Simulation summary

Crystal  System  Theory  Remark  Length of the shortest bond from chlorine to surface palladium [Å]  Maximum bond length r_max(Cl–Pd_surf) [Å]  Vertical position with respect to the top non-H surface atom prior to adsorption [Å]
clean Pd(111) surface  Cl atom (bonded to 3 Pd of the surface) of reacted SiCl4 (split into Cl3Si (on Pd) and Cl (on Pd)), adsorbed at an areal density of 0.95/nm²  r2SCAN+rVV10  other products may be lower  2.42  2.43  1.8